First-principles data

the reaction N2H4* → NH2NH* + H* on Ru(10-15) precovered with 1.8 (EtCp) per nm², 1.69 nm² cell | harmonic transition-state theory on optB88-vdW//rev-vdW-DF2 (remark: the same calculation in rev-vdW-DF2 missed its lab check on clean surfaces' barriers; any barrier to entering the layer is left out) | decadic logarithm of the reactive sticking coefficient at 300 °C in the absence of blocking by the layer 0.0
HCHO* dissociation to CH2* + O* on (CH3)3CN/Mo(110) with 2.9 (CH3)3CN species/nm², 1.75 nm² cell | harmonic transition-state theory on optB88-vdW//rev-vdW-DF2 (remark: the same calculation in rev-vdW-DF2 missed its lab check on clean surfaces' barriers; any barrier to entering the layer is left out) | decadic logarithm of the reactive sticking coefficient at 300 °C in the absence of blocking by the layer 0.0
the reaction Rh(cod)(Cp)* → Rh(cyclo[CCH2CH2CHCHCH2CH2CH])(Cp)* + H* on Rh(211) precovered with 11.2 H per nm², 1.78 nm² cell, cod: 1,5-cyclooctadiene | harmonic transition-state theory on RPBE//rev-vdW-DF2 (remark: the barrier may be too high, as the path starts above the reactants' lowest state; may be too fast, as any rise to the separated fragments isn't counted) | decadic logarithm of the reactive sticking coefficient at 300 °C in the absence of blocking by the layer -26.1